Simulation summary

| Crystal | Symmetry | System | Method | Remark | Result |
|---|---|---|---|---|---|
| Tl2PbSnICl5 | Pmmm | - | DFT-LDA | - | calculated direct band gap 0.899 eV |
| trigonal ordered TiSe₁.₅Te₀.₅ | P-3m1, No. 164 | - | PBE+D3(BJ) | - | atomic volume 22 Å^3/atom |
| Sn2Ge3Si3 | Cm | -1% uniaxial strain along [100] | MACE-MPA-0 (machine-learned potential) | - | atomic volume 25 Å^3/atom |
| tetragonal ZrCuPb₂ | P4/nmm, No. 129 | +2.4% biaxial strain in the (001) plane | GGA-PBEsol | - | atomic volume 22 Å^3/atom |
| tetragonal KLaSn₂O₆ | P4/mmm, No. 123 | -2% uniaxial strain along [001] | CHGNet 0.3.0+D3(BJ) (machine-learned potential) | - | atomic volume 14 Å^3/atom |
| orthorhombic Li₂PdS₂ | Immm, No. 71 | - | GGA-PBE | doubtful | softest optical mode frequency at q = 0 (negative if unstable) 92.56 1/cm |
| rhombohedral CuBiTe₂ | R-3m, No. 166 | at 1.5 GPa | r²SCAN | - | volumetric strain -2.451 % |
| trigonal ordered AlTe₀.₂₅Se₀.₅S₀.₂₅ | P3m1, No. 156 | - | PBE+D3(BJ) | - | atomic volume 25 Å^3/atom |